trigonal AsCd<sub>2</sub>I (space group P3m1, trigonal), isolated sheet, 3 layers thick by DFT-LDA (remark: doubtful) => electron work function 4.17 eV
monoclinic BiS<sub>3</sub>Sb<sub>3</sub>Te<sub>3</sub> (space group Cm, monoclinic), isolated sheet, 2 layers thick by r2SCAN meta-GGA (remark: doubtful) => E<sub>vac</sub> − E<sub>VBM</sub> 5.32 eV